{"formula": "Ga5BAs6", "sg": "No. 156", "case": "(10-10) biaxial strain, ε∥ = +3%, ε⊥ = 0", "xc": "GFN1-xTB (tight binding)", "strain energy [meV atom⁻¹]": 17.53, "average in-plane normal stress (+ tensile, − compressive) [GPa]": 3.914}
{"formula": "6H-SiC", "case": "-0.5% axial strain in the [11-20] direction", "xc": "MEAM (force field)", "strain energy [meV atom⁻¹]": 0.286, "σ (uniaxial, tension positive) [GPa]": -1.759}
{"formula": "BiNbSe4", "case": "sheet, +1.5% uniaxial strain in its plane, at right angles to a shortest lattice vector", "xc": "SevenNet-l3i5 (machine-learned potential)", "strain energy [meV atom⁻¹]": 1.155, "2D uniaxial stress σ (positive in tension) [N/m]": 0.553}
{"formula": "In3Ga5N4As4", "sg": "No. 156", "case": "-1.5% axial strain in the [1-100] direction", "xc": "PET-MAD-S 1.6 (machine-learned potential)", "strain energy [meV atom⁻¹]": 1.160, "σ (uniaxial, tension positive) [GPa]": -1.366}
{"formula": "Pb2ZrTiO6", "sg": "P4mm", "case": "+0.5% uniaxial strain along [110]", "xc": "PBE", "strain energy [meV atom⁻¹]": 0.210, "σ (uniaxial, tension positive) [GPa]": 0.743}
{"formula": "beta-Si3N4", "sg": "P63/m", "case": "-0.8% biaxial strain in the (0001) plane", "xc": "PET-OMAD-S (machine-learned potential)", "strain energy [meV atom⁻¹]": 2.216, "average in-plane normal stress (+ tensile, − compressive) [GPa]": -4.257}
{"formula": "Li2TaNbO6", "sg": "R-3", "case": "+3% biaxial strain in the (0001) plane, other dimensions held", "xc": "MACE-MPA-0 (machine-learned potential)", "strain energy [meV atom⁻¹]": 18.27, "average in-plane normal stress (+ tensile, − compressive) [GPa]": 8.148}
{"formula": "Mo3Fe3AlGe", "sg": "No. 6", "case": "(010)-plane biaxial strain: +2.4%", "xc": "PET-OMat-S (machine-learned potential)", "strain energy [meV atom⁻¹]": 15.25, "average in-plane normal stress (+ tensile, − compressive) [GPa]": 6.927}